First-principles data

| compound | method | frequency of the lowest-lying optical mode [cm⁻¹] | highest zone-centre vibrational frequency including the LO shift [cm⁻¹] | total width of the hyperbolic bands [cm⁻¹] |
|---|---|---|---|---|
| Ti2CO2 MXene | r²SCAN+rVV10 | 134 | 780 | 352 |